| Compound | Space group | System | Functional | Remark | Result | experiment |
|---|---|---|---|---|---|---|
| YScCr2O8 | I-4m2 | (100) surface, 6.9 Å film | DFT (PBEsol) | - | total magnetic moment per atom 0.17 Bohr magnetons per atom | - |
| monoclinic La8AgGa2(010) surface | C2/m, monoclinic | 7.7 Å film | vdW-DF2 | - | work function φ 2.49 eV | - |
| Pt5S3Se6Te | P3m1 | neutral S interstitial, 45-atom cell | HISS | - | average DOS within approximately ±0.4 eV of the Fermi level 0.147 states/eV per atom | - |
| monoclinic Sr4CuAg3Zn2 | Cm, monoclinic | - | DFT (PBEsol) | - | ρ 5.656 g cm⁻³; mean nearest-neighbour (NN) spacing 2.837 angstrom; cell length a 7.488 angstrom; cell parameter along the b axis 9.555 angstrom; c-axis lattice parameter 7.464 angstrom; angle between the a and c axes of the conventional cell 107.2 ° | - |
| Bi3SbS6 | Cmc21 | - | r2SCAN meta-GGA | - | cell volume per atom 27.0 Å3/atom | - |
| δ′-dititanium nitride(101) surface | - | 11.2 Å film | DFT (PBEsol) | - | E_surf 2.67 J/m2 | - |
| tetragonal BaMg3La2(110) surface | P4/mmm, tetragonal | 11.3 Å film | r2SCAN meta-GGA | - | average DOS within approximately ±0.2 eV of the Fermi level 1.069 states/eV per atom | - |
| MnFe3Co | - | (010) slab, about 8 Å thick (on the ordered crystal's own axes), with Pt for the outermost Mn | DFT (PBEsol) | - | total magnetic moment per atom 1.98 Bohr magnetons per atom | - |
| orthorhombic cadmium telluride(001) surface | Pnma, orthorhombic | 7.7 Å film | HSE06 hybrid DFT | doubtful: the cells may differ in a second way, such as a distortion that only some of them made, so their differences needn't come from the stated change | computed VBM–CBM gap 2.22 eV | CdTe (F-43m): band gap = 1.4 eV (p-type electrode) |
| YCo3Cu2 | P6/mmm | neutral B interstitial, 36-atom cell | r2SCAN meta-GGA | - | average DOS within approximately ±0.4 eV of the Fermi level 0.609 states/eV per atom; spin polarisation in the vicinity of the Fermi level -38.83 %; net spin magnetization integrated over the cell 24.42 μ_B; largest local magnetic moment (spin contribution) 1.786 μ_B | - |
| cubic InNiSn | F-43m, cubic | Co on the Ni site, 1 in 8 | HSEsol | - | average DOS within approximately ±0.4 eV of the Fermi level 0.314 states/eV per atom | - |
| trigonal MgLaRu | P31m, trigonal | Ni on the Ru site (next to 3 La and 6 Mg), 1 in 9 | MS-B86bl | doubtful: it includes the strain energy of another functional's geometry | energy of substitution -0.88 eV | - |